Computed values

Crystal & Symmetry & System & Method & Remark & Result & experiment \\
\hline
Hf3CN2 & C2/m & C2/m order with 44% unlike pairs & PET-OMat-S (machine-learned potential) & - & formation energy -1.6 eV atom⁻¹ & - \\
VTiMoS₆ & P3m1, No. 156 & constrained to the WTiMoS₆ lattice & MS0 & - & spin polarization around the Fermi energy 3.32 %; max. atomic spin moment m_s 1.044 μ_B & - \\
Fe₇Pt₉ & I4/mmm, No. 139 & - & DFT-PBEsol & not the ground state & net magnetization 0.2 μ_B/atom & - \\
SrNiGa₆ & P4/mmm, No. 123 & - & DFT-r2SCAN & - & near-Fermi-level density of states (DOS, window half-width ≈ 0.2 eV) 0.258 states/eV per atom; isotropic shear modulus μ (Hill approximation) 38.82 GPa; modulus of elasticity (Hill average) 99.48 GPa; elastic stiffness c11 136.4 GPa; elastic stiffness c12 29.89 GPa; elastic stiffness c13 52.92 GPa & - \\
Na₂AlGaSSe₃ & P1, No. 1 & - & WC & doubtful: it includes the strain energy of another functional's geometry & formation energy -1.0 eV atom⁻¹ & - \\
NaK3ZrSe2S2 & Cmm2 & - & PET-MAD-S 1.6+D3(BJ) (machine-learned potential) & - & atomic volume 52 Å³ per atom & - \\
Pb3Sn2SSe4 & R3m & -4.5% biaxial strain in the (0001) plane, other dimensions held & DFT-r2SCAN & - & average nearest-neighbor distance ⟨d_NN⟩ 2.924 Å; d_min(Se–first shell) 2.916 Å; maximum first-shell Se–neighbour separation r_max 3.000 Å & - \\
hexagonal ZnTe & P6₃mc, No. 186 & -2.4% biaxial strain in (10-10), no Poisson relaxation & DFT-r2SCAN & - & hole effective mass m_h* harmonically averaged over directions 0.303 m_0; energy difference ΔE with respect to the unstrained lattice 13.41 meV/atom; half-trace of the in-plane stress tensor (compression negative) -3.188 GPa & unstrained ZnTe (phase not stated): hole mass 0.6 m_e (300 K, zincblende and wurtzite not distinguished) \\
CuFe₂CoNi & P4mm, No. 99 & - & PET-OMat-S (machine-learned potential) & - & frequency of the lowest Γ-point optical mode (negative values denote imaginary frequencies) 58.41 cm⁻¹ & - \\
Fe₂Ga₂S₅ & P-3m1, No. 164 & - & r²SCAN+rVV10 & not the ground state; doubtful & calculated energy gap 0.4 eV & - \\
La₂Ni₃MnSi₄ & P-4m2, No. 115 & - & DFT-r2SCAN & - & elastic stiffness c13 85.89 GPa; elastic stiffness c33 174.5 GPa; elastic stiffness c44 88.26 GPa; max. atomic spin moment m_s 3.531 μ_B; Poisson's ratio (Hill) 0.264; longitudinal sound velocity v_l (polycrystalline) 5.685 km/s & - \\
t-ZrO₂ & - & shear strain of +2.25% between the [001] and [110] directions & DFT-HSE06 & - & electron effective mass 0.79 m_0 & - \\